Computed values

amorphous Ge₁₅Sb₂₀Se₆₅ (at.%) by r2SCAN with HSE06's shift (remark: a learned potential made the glass) => refractive index at a wavelength of 1550 nm 2.845
amorphous Ge₂₆Se₄₁S₃₃ (at.%) by r2SCAN with HSE06's shift (remark: a learned potential made the glass; this method failed a lab check: Tauc gap, between like materials) => theoretical Eg (Tauc) 1.92 eV
amorphous (SrO)₀.₅₈₅(Al₂O₃)₀.₁₇(SiO₂)₀.₂₄₆ by r2SCAN (remark: a learned potential made the glass) => formation energy -3.181 eV per atom
amorphous (SiO₂)₀.₅₅₅(B₂O₃)₀.₁₅₆(MgO)₀.₂₈₉ by r2SCAN (remark: a learned potential made the glass) => εs 4.93
a-SiKNaOx (Si:K:Na = 60:25:15) by r2SCAN+rVV10 (remark: a learned potential made the glass) => mass density (ρ) 2.288 g/cm3, Young's modulus E 39.8 GPa, mean cation coordination number 4.77, average nearest-neighbor bond length 2.168 Å, formation energy -2.77 eV per atom
amorphous In₁₂Ge₁₁Sb₁₁Se₆₆ (at.%) by r2SCAN+rVV10 (remark: a learned potential made the glass) => mass density (ρ) 4.874 g/cm3, Young's modulus E 20.0 GPa, mean coordination 2.87, average nearest-neighbor bond length 2.558 Å, formation energy -0.282 eV per atom
amorphous Si38Ca37B25 oxide by r2SCAN+rVV10 (remark: a learned potential made the glass) => mass density (ρ) 2.624 g/cm3, Young's modulus E 58.6 GPa, mean cation coordination number 4.62, average nearest-neighbor bond length 1.968 Å, formation energy -3.04 eV per atom
amorphous As50Sb11Te39 by r2SCAN with HSE06's shift (remark: a learned potential made the glass) => refractive index at a wavelength of 1550 nm 4.579
amorphous Ge₂₀Sb₁₂Te₁₈Se₅₀ (at.%) by r2SCAN with HSE06's shift (remark: a learned potential made the glass; this method failed a lab check: Tauc gap, between like materials) => theoretical Eg (Tauc) 1.23 eV
amorphous Hf₀.₆₅Si₀.₃₅O₀.₈N₀.₈ by r2SCAN (remark: a learned potential made the glass) => εs 18.5
amorphous (Ta₂O₅)₀.₃₈₁(HfO₂)₀.₄₁₃(Al₂O₃)₀.₁₁₉(Nb₂O₅)₀.₀₈₇ by r2SCAN (remark: a learned potential made the glass) => εs 15.9
amorphous (TiO₂)₀.₈₇₂(SiO₂)₀.₁₀₃(Nb₂O₅)₀.₀₂₆ by r2SCAN (remark: a learned potential made the glass) => εs 26.4
amorphous (SiO₂)₀.₆₆₇(B₂O₃)₀.₂₆₇(Li₂O)₀.₀₆₇ by r2SCAN with HSE06's shift (remark: a learned potential made the glass) => theoretical Eg (Tauc) 7.62 eV, refractive index at a wavelength of 633 nm 1.483
amorphous Ni₇₂W₁₀P₁₈ (at.%) by r2SCAN (remark: a learned potential made the glass) => mass density (ρ) 9.707 g/cm3, mean coordination 11.8, average nearest-neighbor bond length 2.493 Å, formation energy -0.190 eV per atom
amorphous Si₀.₅₁Ca₀.₄₉O₀.₆₃₃N₀.₅₈₅ by r2SCAN (remark: a learned potential made the glass) => εs 11.9
amorphous Ga35Si30W20Sn15 oxide by r2SCAN (remark: a learned potential made the glass) => εs 8.54
amorphous (SnO₂)₀.₇₉(HfO₂)₀.₂₁ by r2SCAN (remark: a learned potential made the glass) => εs 15.6
amorphous P₁₄Te₃₉Se₄₇ (at.%) by r2SCAN+rVV10 (remark: a learned potential made the glass) => mass density (ρ) 4.755 g/cm3, Young's modulus E 17.1 GPa, mean coordination 2.26, average nearest-neighbor bond length 2.518 Å, formation energy 0.0802 eV per atom
amorphous In62Ga38 oxide by r2SCAN+rVV10 (remark: a learned potential made the glass) => mass density (ρ) 6.366 g/cm3, Young's modulus E 112 GPa, mean cation coordination number 5.24, average nearest-neighbor bond length 2.072 Å, formation energy -1.87 eV per atom
amorphous Hf48Nb22La20Ti10 oxide by r2SCAN+rVV10 (remark: a learned potential made the glass) => mass density (ρ) 7.196 g/cm3, Young's modulus E 116 GPa, mean cation coordination number 6.42, average nearest-neighbor bond length 2.171 Å, formation energy -3.52 eV per atom
amorphous Fe₆₃Zr₁₅B₂₂ (at.%) by r2SCAN (remark: a learned potential made the glass) => mass density (ρ) 7.096 g/cm3, mean coordination 11.9, average nearest-neighbor bond length 2.556 Å, formation energy -0.0534 eV per atom
amorphous Si52Y35Al13 oxide by r2SCAN with HSE06's shift (remark: a learned potential made the glass) => theoretical Eg (Tauc) 6.34 eV, refractive index at a wavelength of 633 nm 1.711
amorphous (SiO₂)₀.₇₆₅(B₂O₃)₀.₂₃₅ by r2SCAN (remark: a learned potential made the glass) => εs 3.65
amorphous (SiO₂)₀.₇₅(La₂O₃)₀.₁₈₈(Al₂O₃)₀.₀₆₃ by r2SCAN (remark: a learned potential made the glass) => formation energy -3.194 eV per atom
amorphous Ge₃₂As₁₆Te₄₀Se₁₂ (at.%) by r2SCAN with HSE06's shift (remark: a learned potential made the glass) => refractive index at a wavelength of 1550 nm 3.966
amorphous (TiO₂)₀.₈₈(ZrO₂)₀.₁₂ by r2SCAN with HSE06's shift (remark: a learned potential made the glass) => theoretical Eg (Tauc) 4.08 eV, refractive index at a wavelength of 633 nm 2.387
amorphous Ge₅₀Se₃₆S₁₄ (at.%) by r2SCAN with HSE06's shift (remark: a learned potential made the glass) => refractive index at a wavelength of 1550 nm 3.763
amorphous Ge25Se38Te37 by r2SCAN+rVV10 (remark: a learned potential made the glass) => mass density (ρ) 4.795 g/cm3, Young's modulus E 16.4 GPa, mean coordination 2.53, average nearest-neighbor bond length 2.518 Å, formation energy -0.0766 eV per atom
amorphous (SiO₂)₀.₇₃₄(Al₂O₃)₀.₁₃₃(Li₂O)₀.₁₃₃ by r2SCAN with HSE06's shift (remark: a learned potential made the glass) => theoretical Eg (Tauc) 6.66 eV, refractive index at a wavelength of 633 nm 1.511
amorphous Si₀.₅₆Al₀.₂₉Y₀.₁₅O₁.₃₃₉N₀.₂₉₄ by r2SCAN with HSE06's shift (remark: a learned potential made the glass) => theoretical Eg (Tauc) 5.42 eV, refractive index at a wavelength of 633 nm 1.720
amorphous (TiO₂)₀.₉(WO₃)₀.₁ by r2SCAN (remark: a learned potential made the glass) => εs 29.6
amorphous Si₄₈As₂₂Se₃₀ (at.%) by r2SCAN with HSE06's shift (remark: a learned potential made the glass; this method failed a lab check: Tauc gap, between like materials) => theoretical Eg (Tauc) 1.71 eV